First-principles data

Q: What does the study of adsorption in HSE06 (starting from r²SCAN's structures) give for the (01-11) surface of Pt2Al3 [P-3m1]?
A: The adsorption energy of CO by HSE06 is -0.88 eV.

Task: estimate the the study of adsorption in HSE06 (starting from r²SCAN+U's structures) result for the Ba2Pt2O5 (011) surface [#11].
Answer: adsorption energy of CO by HSE06 -1.76 eV, adsorption energy of H2O by HSE06 -0.87 eV and adsorption energy of CO less that of H2O by HSE06 -0.89 eV